{"compound": "single Cs atom on freestanding pristine monolayer 1T-ZrS₂", "system": "at the first-order saddle point of the penetration path", "method": "r2SCAN+rVV10", "out-of-plane distance from the center plane of the sheet [angstrom]": 0.34, "Bader effective charge of Cs, positive for electron loss [e]": 0.72, "Cs magnetic moment (Hirshfeld) [μ_B]": 0.03, "N↑ − N↓ [μ_B]": 1, "shortest cesium–sulfur distance [angstrom]": 2.98, "shortest cesium–zirconium distance [angstrom]": 3.07}
{"compound": "single Ru atom on free-standing monolayer 1H-MoS₂ with a V_MoS6 vacancy complex (one Mo and its six S neighbours missing)", "system": "at its adsorption site", "method": "r2SCAN+rVV10", "remark": "this method missed its lab check", "out-of-plane distance from the center plane of the sheet [angstrom]": 0.00}
{"compound": "lone scandium (Sc) atom on free-standing monolayer h-BN with a six-atom vacancy cluster forming one ring", "system": "at its adsorption site", "method": "r2SCAN+rVV10", "remark": "this method missed its lab check", "out-of-plane distance from the center plane of the sheet [angstrom]": 0.00}
{"compound": "one Ni atom on a free-standing 1H-MoS₂ monolayer with a top-bottom S vacancy pair at the closest possible separation", "system": "at the first-order saddle point of the penetration path", "method": "r2SCAN+rVV10", "remark": "the top is a crossing of two electronic states", "out-of-plane distance from the center plane of the sheet [angstrom]": 0.56, "Bader effective charge of Ni, positive for electron loss [e]": -0.49, "shortest nickel–molybdenum distance [angstrom]": 2.18, "energy required to deform the sheet [eV]": 2.59}